Computed values

When Mo on the I site (site 1 of 2) in AuRbI4O12 in C2 (1 in 8) is calculated with DFT (r2SCAN) (remark: doubtful: it includes the strain energy of another functional's geometry), the ΔE_sub is -5.45 eV.
When Ag on the Rh site (8-fold site) in Zn4NiRh3 in P4/mmm (1 in 12) is calculated with hybrid DFT (HSE06) (remark: doubtful: it includes the strain energy of another functional's geometry), the ΔE_sub is 0.35 eV.
When S on the N site in InTi3N in R-3m (1 in 7) is calculated with DFT-PBEsol (remark: doubtful), the ΔE_sub is 1.81 eV.
We ran PET-MAD-S 1.6 (machine-learned potential) on Br on the Te site (site 3 of 3) in Zr5Te6 in P-3m1 (1 in 18) and found that its ΔE_sub is 0.14 eV.
We ran r2SCAN+SOC on Cd on the Mg site in AlPd5Mg2 in Pbam (1 in 8) (remark: doubtful: it includes the strain energy of another functional's geometry) and found that its ΔE_sub is 0.88 eV.
We ran optB88-vdW on Zn on the Pd site (next to 2 Cu, 3 In and 7 Pd) in InCuPd4 in C2/m (1 in 24) (remark: doubtful: it includes the strain energy of another functional's geometry) and found that its ΔE_sub is -0.47 eV.
We ran DFT (LDA) on Se on the B site in Pt3B in P6_322 (1 in 6) (remark: doubtful) and found that its ΔE_sub is 2.08 eV.
We ran PET-OMat-S+D3(BJ) (machine-learned potential) on Bi on the Se site in Tl2MgSiSe4 in I-42m (1 in 16) and found that its ΔE_sub is 2.35 eV.
We ran TM on Si on the N site (site 1 of 3) in Al5InN3P3 in P3m1 (1 in 12) and found that its ΔE_sub is 3.92 eV.
When Al on the Pt site in a sheet of PtSe2 (1 in 12) is calculated with DFT (LDA) (remark: doubtful: it includes the strain energy of another functional's geometry), the ΔE_sub is -1.03 eV.
We ran DFT (r2SCAN) on Mg on the In site (site 1 of 5) in GaIn5PSb5 in Cm (1 in 15) and found that its ΔE_sub is 0.00 eV.
We ran DFT-PBEsol on Ni on the Al site (11-fold site) in Al3Cu2 in P-3m1 (1 in 18) (remark: doubtful) and found that its ΔE_sub is -0.85 eV.